First-principles data

Formula, Space group, System, Theory, Result
AuLiScTl, F-43m, -, DFT (LDA), calculated smallest direct gap 1.034 eV
InLiS2, P3m1, -, DFT (PBEsol), bulk modulus 52 GPa
BaAgZn2, Fm-3m, -, WC, density of states within about 0.2 eV of the Fermi level 0.792 states/eV per atom; mean Fermi velocity 4.509 10⁵ m/s
B2Ir, Pmmn, -, DFT (PBEsol), lowest optical phonon at the zone centre (negative if imaginary) 64.74 cm⁻¹
Cd2CsMg2P3, P4mm, -, DFT (r2SCAN), volume 25.7 Å³ per atom
CCo2, Pnnm, -2.4% uniaxial strain along [100], r2SCAN+rVV10, "density of states within about 0.2 eV of the Fermi level 0.828 states/eV per atom; energy relative to the unstrained cell 3.752 meV/atom; uniaxial stress, positive in tension -5.575 GPa"
Na3O3Y, Pm-3m, -, DFT (r2SCAN), mean lattice thermal conductivity at 300 K 13.83 W/(m K); mean lattice thermal conductivity at 300 K with a single isotope of each element 13.84 W/(m K)
ordered NaMg0.5Hg0.5F3, R3, -, hybrid DFT (HSE06), calculated smallest direct gap 5.092 eV